Calculated properties

According to r²SCAN+rVV10, the band of the antisymmetric Si-H stretch of SiH2 bonded to two Ge (one mode per cell) at the reacting site after the step SiH2(g) → SiH2* (at neighbouring atoms of two dimers in one row (bare Ge and bare Ge)) on clean (2 × 1) Si(001) surface (A_cell = 2.4 nm²) (remark: not checked against measurements; this method's intensities are noisy on Si and Ge, and weak ones by twofold or more; the product may have lower forms) has an integrated IR absorption intensity per cell, polarised along the surface normal of 31 km/mol.

At the DFT (PBEsol) level, the band of the C-C stretch of CH bonded to two C (mixed with the bend of CH bonded to two C; the 2nd highest in wavenumber of 4 such; one mode per cell) at the reacting site after the step O-H* + SiPh(OMe)3 → O-SiPh(OMe)2* + MeOH on a-SiO2 (4.1 OH/nm²) (A_cell = 1.5 nm²) (remark: not checked against measurements; one small patch, and a learned potential made the glass; the product may have lower forms; rough, from few k-points) shows an in-plane infrared intensity Ix + Iy per cell of 0.7 km/mol.